Simulation summary

first transition state in the aqueous cleavage of the Si-O bond of Si(OSi(OH)3)(OH)2-OSi(OH)3 (a cluster model of SiO2) by HF with H3O⁺, 3 further explicit waters, etchant at 1 mol/L, its parts already together, associative path; at this point: Si-F forms and H transfer by ωB97M-V/SMD//B3LYP-D4 → Si-O Wiberg bond order (bond to the leaving group) 0.69, intrinsic atomic orbital charge on the central Si 1.93 e, intrinsic atomic orbital charge on the leaving O -1.01 e, Si-F Wiberg bond order (forming bond) 0.25
the third transition state in the aqueous cleavage of the Si-O bond of Si(OH)F2-OSiH3 (a cluster model of SiO2) by acid hydrolysis with H3O⁺, 3 further explicit waters, etchant at 1 mol/L, associative path; at this point: H transfer by ωB97M-V/SMD//B3LYP-D4 → Si-O Wiberg bond order (bond to the leaving group) 0.39, intrinsic atomic orbital charge on the central Si 2.00 e, intrinsic atomic orbital charge on the leaving O -0.83 e
first transition state in the aqueous cleavage of the Si-O bond of Si(CH3)2(OH)-OSiH3 (a cluster model of a low-k organosilicate) by HF, 3 further explicit waters, etchant at 1 mol/L, associative path; at this point: Si-F forms and 3 H transfers by ωB97M-V/SMD//B3LYP-D4 → Si-O Wiberg bond order (bond to the leaving group) 0.59, intrinsic atomic orbital charge on the central Si 1.69 e, intrinsic atomic orbital charge on the leaving O -1.04 e, Si-F Wiberg bond order (forming bond) 0.24
the first transition state in the aqueous cleavage of the Si-O bond of SiH2(SiH3)-OH (a cluster model of silicon) by HF, 3 further explicit waters, etchant at 1 mol/L, associative path; at this point: Si-F forms and 2 H transfers by ωB97M-V/SMD//B3LYP-D4 → Si-O Wiberg bond order (bond to the leaving group) 0.55, intrinsic atomic orbital charge on the central Si 0.89 e, intrinsic atomic orbital charge on the leaving O -0.92 e, Si-F Wiberg bond order (forming bond) 0.29
second transition state in the aqueous cleavage of the Si-O bond of Si(OH)3-OAs(OH)2 (a cluster model of arsenic-doped oxide) by HF, 3 further explicit waters, etchant at 1 mol/L, associative path; at this point: Si-O breaks and H transfer by ωB97M-V/SMD//B3LYP-D4 → Si-O Wiberg bond order (bond to the leaving group) 0.40, intrinsic atomic orbital charge on the central Si 1.90 e, intrinsic atomic orbital charge on the leaving O -0.85 e
third transition state in the aqueous cleavage of the Si-O bond of Si(OSiH3)F2-OSiH3 (a cluster model of SiO2) by HF2⁻ with NH4⁺, 3 further explicit waters, etchant at 1 mol/L, its parts already together, associative path; at this point: Si-O breaks by ωB97M-V/SMD//B3LYP-D4 → Si-O Wiberg bond order (bond to the leaving group) 0.05, intrinsic atomic orbital charge on the central Si 2.03 e, intrinsic atomic orbital charge on the leaving O -0.90 e
Si(OSiH<sub>3</sub>)<sub>2</sub>Cl-OSiH<sub>3</sub> dissolved in water, prior to attack on the bond marked by the dash by ωB97M-V/SMD//B3LYP-D4 → Si-O Wiberg bond order (bond to the leaving group) 0.75, intrinsic atomic orbital charge on the central Si 1.79 e, intrinsic atomic orbital charge on the leaving O -1.01 e, HOMO energy -11.166 eV, LUMO energy (may be a diffuse state) 0.632 eV
second transition state in the aqueous cleavage of the Si-O bond of Si(CH3)(OH)2-OSiH3 (a cluster model of a low-k organosilicate) by NH2O⁻, 3 further explicit waters, etchant at 1 mol/L, associative path; at this point: Si-O breaks by ωB97M-V/SMD//B3LYP-D4 → Si-O Wiberg bond order (bond to the leaving group) 0.20, intrinsic atomic orbital charge on the central Si 1.78 e, intrinsic atomic orbital charge on the leaving O -1.06 e